Compound & Space group & System & Functional & Result \\
\hline
CrB-type scandium monosilicide & - & iron-for-scandium substitution, 1 out of 14 & r2SCAN+rVV10 & DOS near E$_{F}$ (about ±0.4 eV) 0.482 states/eV per atom; spin polarisation near the Fermi level -3.46 %; total spin moment m$_{s}$ of the cell 3.084 μB; maximum local spin moment 3.032 μB \\
corundum-type dititanium trioxide & - & - & HSE12s & DOS near E$_{F}$ (about ±0.4 eV) 0.001 states/eV per atom \\
monoclinic ZrMoS$_{2}$Te$_{2}$ & No. 8 & - & rev-vdW-DF2 & DOS near E$_{F}$ (about ±0.4 eV) 0.638 states/eV per atom \\
Nb5Si3 & P63/mcm & Ga substituting for Si, 1 in 12 & DFT (PBEsol) & DOS near E$_{F}$ (about ±0.4 eV) 0.661 states/eV per atom \\
rhombohedral Ca$_{2}$Pt$_{3}$Sn & No. 166 & iron-for-platinum substitution, 1 out of 12 & HSE06 hybrid DFT & DOS near E$_{F}$ (about ±0.4 eV) 0.361 states/eV per atom; spin polarisation near the Fermi level -6.29 %; total spin moment m$_{s}$ of the cell 3.057 μB; maximum local spin moment 3.252 μB \\
trigonal RaPtBiO$_{6}$ & No. 149 & neutral oxygen interstitial, 27-atom supercell & N12 & DOS near E$_{F}$ (about ±0.4 eV) 0.719 states/eV per atom \\
MgPd5Ga2 & I4/mmm & neutral Mg-on-Ga antisite, 32-atom cell & MGGAC & DOS near E$_{F}$ (about ±0.4 eV) 0.269 states/eV per atom \\
tetragonal Mn$_{3}$Ge & No. 139 & neutral manganese-on-germanium antisite, 32-atom supercell & r2SCAN meta-GGA & DOS near E$_{F}$ (about ±0.4 eV) 0.582 states/eV per atom; spin polarisation near the Fermi level -24.92 %; total spin moment m$_{s}$ of the cell 8.974 μB; maximum local spin moment 3.688 μB \\
tetragonal LaAu$_{3}$In$_{4}$ & No. 123 & palladium-for-gold substitution (5-fold site), 1 out of 12 & HSEsol & DOS near E$_{F}$ (about ±0.4 eV) 0.358 states/eV per atom \\
Sc2Pd2Ag & P4/mbm & Ni substituting for Pd, 1 in 12 & DFT (PBEsol) & DOS near E$_{F}$ (about ±0.4 eV) 0.682 states/eV per atom \\
triclinic Zr$_{2}$Ti$_{2}$Se$_{5}$Te$_{3}$ & No. 1 & neutral vacancy on the zirconium sublattice (next to 4 Se and 2 Te), 36-atom supercell & r2SCAN+D3(BJ) & DOS near E$_{F}$ (about ±0.4 eV) 0.302 states/eV per atom \\
tetragonal RuRhPt$_{6}$ & No. 123 & neutral vacancy on the rhodium sublattice, 32-atom supercell & DFT (PBEsol) & DOS near E$_{F}$ (about ±0.4 eV) 1.476 states/eV per atom \\
trigonal LiMn$_{3}$S$_{4}$F$_{2}$ & No. 164 & - & HSE06 hybrid DFT & DOS near E$_{F}$ (about ±0.4 eV) 0.146 states/eV per atom; spin polarisation near the Fermi level 99.92 %; maximum local spin moment 4.308 μB \\
tetragonal Sr$_{2}$CaPd$_{4}$Sb$_{3}$ & No. 115 & neutral vacancy on the palladium sublattice (site 2 of 3), 30-atom supercell & optB88-vdW & DOS near E$_{F}$ (about ±0.4 eV) 0.468 states/eV per atom \\
tetragonal RuCo$_{3}$Ni$_{3}$ & No. 107 & - & r2SCAN meta-GGA & DOS near E$_{F}$ (about ±0.4 eV) 0.995 states/eV per atom; spin polarisation near the Fermi level -45.39 %; maximum local spin moment 1.988 μB \\
orthorhombic La$_{2}$Zn$_{4}$GaAl$_{3}$ & No. 21 & hafnium-for-lanthanum substitution, 1 out of 6 & r2SCAN meta-GGA & DOS near E$_{F}$ (about ±0.4 eV) 0.268 states/eV per atom \\